HSE run on orthorhombic Nb2Co3Ni3 (No. 21) finished: E_f = -0.2 eV per atom
GGA-PBEsol run on triclinic SrB2ZrS3O3 (No. 1) finished: mean atomic volume = 16 Å³ per atom
HSE run on orthorhombic Ru2O3 (No. 71) (remark: without LO-TO splitting) finished: highest Γ-point phonon frequency = 733 cm⁻¹
DFT-LDA run on tetragonal ZrPbO4 (No. 109) finished: mh* (harmonic average over directions) = 1.803 m0
PET-OMat-S (machine-learned potential) run on cubic ScAgCuIn (No. 216), ε_biax = +2% in the (001) plane finished: elastic strain energy = 3.011 meV/atom, ⟨σ∥⟩ (tension positive) = 1.389 GPa
r2SCAN+D4 run on tetragonal BeZn4Te5 (No. 119) finished: calculated bandgap energy = 2.1 eV
vdW-DF3-opt1 run on Sn2SSeTe2 (C2) finished: mh* (harmonic average over directions) = 0.223 m0
LAK run on HfTi2Fe (Immm) finished: calculated bandgap energy = 0.0 eV
r2SCAN+D3(BJ) run on HfSnPtSe6 (R3), -1.2% biaxial strain in the (0001) plane finished: out-of-plane strain normal to (0001) = 1.157 %
PET-OMAD-S (machine-learned potential) run on rhombohedral BaPdZn2 (No. 166), in the unit cell of BaCuZn2 finished: lowest optical-branch frequency at the BZ center (negative for an imaginary mode) = 55.54 cm⁻¹
GGA-PBEsol run on hexagonal CsBaCO3F (No. 187) finished: bulk modulus = 42 GPa
WC run on trigonal B3AlAsSb3 (No. 156) (remark: doubtful: it includes the strain energy of another functional's geometry) finished: E_f = 0.4 eV per atom